Task: estimate the rev-vdW-DF2 result for Sr2Pb (space group No. 62) (remark: doubtful: it includes the strain energy of another functional's geometry).
Answer: formation enthalpy -0.56 eV/atom

Q: What does SG4 give for Zr3Si2 (space group No. 127)?
A: The D(E) averaged from about 0.4 eV below to about 0.4 eV above E_F is 0.696 states/eV per atom.

Q: What does DFT (r2SCAN) give for the (11-20) Ti2Ni3Si4 surface (space group No. 164) (t_film = 5.7 Å)?
A: The WF is 4.47 eV.

Task: estimate the HSE12 result for RuCu5 (space group No. 6).
Answer: D(E) averaged from about 0.4 eV below to about 0.4 eV above E_F 0.253 states/eV per atom

Q: What does DFT-PBEsol give for Fe7Co (space group No. 69) (remark: doubtful)?
A: The D(E) averaged from about 0.2 eV below to about 0.2 eV above E_F is 1.411 states/eV per atom, the spin polarisation in the vicinity of the Fermi level is 0.70 %, the Voigt–Reuss–Hill shear modulus is 162.8 GPa, the E_VRH is 394.2 GPa, the largest single-site spin moment (m_max) is 1.240 Bohr magnetons and the ν_H is 0.210.

Q: What does PET-MAD-S 1.6 (machine-learned potential) give for ZnNbF6 (space group No. 148)?
A: The Voigt–Reuss–Hill shear modulus is 24.72 GPa, the E_VRH is 56.57 GPa, the second-order elastic constant C11 is 51.30 GPa, the second-order elastic constant C12 is -5.86 GPa, the second-order elastic constant C13 is 26.05 GPa and the second-order elastic constant C33 is 79.43 GPa.

Q: What does DFT (r2SCAN) give for a film with its surfaces parallel to the (11-20) planes of ordered In0.5Ga0.5P0.75As0.25 (~10 Å thick, indexed on the ordered crystal's axes, outermost As replaced by Sb)?
A: The calculated minimum direct band gap is 1.520 eV.

Task: estimate the DFT (r2SCAN) result for a free-standing 2D crystal of Sr2SeBr2 (space group No. 166) (1 monolayer).
Answer: E_vac − E_CBM 3.04 eV

Task: estimate the hybrid DFT (HSE06) result for the (11-20) Cd2SnS2Se surface (space group No. 156) (t_film = 7.9 Å).
Answer: calculated E_g 1.33 eV

Q: What does DFT-PBEsol give for ZrTiTe3 (space group No. 11)?
A: The B_0 is 53 GPa.

Task: estimate the DFT-PBEsol result for a sheet of RhTeBr.
Answer: ionization potential 5.34 eV

Q: What does mBJ give for boron-site platinum in c-BN (1 out of 27)?
A: The total spin moment per cell is 3 Bohr magnetons.

Q: What does hybrid DFT (HSE06) give for copper-site manganese in SrCu4Sn (space group No. 216) (1 out of 16) (remark: doubtful: the moment doesn't fit the electron count, so bands are partly filled on this k-mesh)?
A: The calculated maximum bandgap in the neighbourhood of the Fermi energy is 0.224 eV, the calculated HOMO-LUMO gap is 0.000 eV, the total spin moment per cell is 5 Bohr magnetons and the largest single-site spin moment (m_max) is 4.309 Bohr magnetons.

Task: estimate the rVV10 result for a film with its surfaces parallel to the (110) planes of BeGeN2 (~7 Å thick, indexed on the ordered crystal's axes, outermost Be replaced by Ca).
Answer: E_vac − E_CBM 2.15 eV

Task: estimate the r²SCAN+SOC result for Ti4Ir3 (space group R-3) (remark: doubtful: it includes the strain energy of another functional's geometry).
Answer: formation enthalpy -0.85 eV/atom

Q: What does DFT-PBEsol give for Ba2Zr3O8 (space group C2/m) (remark: doubtful)?
A: The directionally averaged hole effective mass (harmonic mean) is 2.683 m0.

Q: What does DFT (r2SCAN) give for the (100) ScPd4Au3 surface (space group No. 139) (t_film = 8.2 Å)?
A: The D(E) averaged from about 0.2 eV below to about 0.2 eV above E_F is 0.234 states/eV per atom.

Q: What does r²SCAN+SOC give for zinc-site lithium (site 1 of 2) in MgCdZn4O6 (space group No. 143) (1 out of 12) (remark: doubtful: it includes the strain energy of another functional's geometry)?
A: The substitution energy is 0.99 eV.

Q: What does optPBE-vdW give for alpha-TeO2 (space group P41212)?
A: The calculated maximum bandgap in the neighbourhood of the Fermi energy is 3.093 eV and the calculated HOMO-LUMO gap is 3.093 eV.
When it is measured, the optical gap is 3.75 eV (α).

Task: estimate the sX-LDA result for neutral antisite selenium on the platinum sublattice in a sheet of MnPt2Se6 (27-atom simulation cell) (remark: doubtful).
Answer: E_vac − E_CBM 5.45 eV

Q: What does DFT-PBEsol give for a film with its surfaces parallel to the (010) planes of Bi2InSbTe6 (~10 Å thick, indexed on the ordered crystal's axes, outermost Sb replaced by Ga)?
A: The mean NN distance is 3.029 Å, the thickness between the outermost atoms is 6.259 Å and the nearest-neighbour separation between a substitutional atom and the host film is 2.958 Å.

Q: What does WC give for MoCoNiSi3 (space group No. 6)?
A: The calculated E_g is 0.00 eV.

Task: estimate the DFT-PBEsol result for the (100) TaPd8 surface (space group No. 139) (t_film = 16.5 Å).
Answer: D(E) averaged from about 0.2 eV below to about 0.2 eV above E_F 0.912 states/eV per atom

Q: What does DFT-PBEsol give for the (110) MgMn2Rh3 surface (space group No. 123) (t_film = 8.5 Å)?
A: The γ_surf is 2.06 J/m^2.